Simulation summary

Compound	System	Method	Remark	Result
methyl-terminated amorphous SiO2 with residual OH (2.8 Si-CH3 and 1.4 OH per nm²), a model of SiOCH	reaction O-[C10H23Si]* + Ru(EtCp)2 → O-Ru(EtCp)* + [C10H23Si]EtCp (Ru(EtCp)2 = bis(ethylcyclopentadienyl)ruthenium) at a full inhibitor layer of (dimethylamino)dimethyl(octyl)silane (bound by SiMe2(nOct)(NMe2) + H* → SiC10H23* + C2H7N; 0.7 per nm²), lateral cell area: 1.45 nm²	ωB97M-V//r2SCAN+rVV10	not checked against measurements; one patch of a glass that a learned potential made; the slab may have a lower form	reaction energy (from the separated reactants to the adsorbed products) 3.23 eV; reaction energy (from the separated reactants to the separated products) 4.01 eV
SiH3 adspecies on the Si termination of NbSi2(10-12)	-	optB88-vdW//rev-vdW-DF2	the same calculation in rev-vdW-DF2 missed its lab check	formation energy (against SiH4(g) and H2(g)) -0.85 eV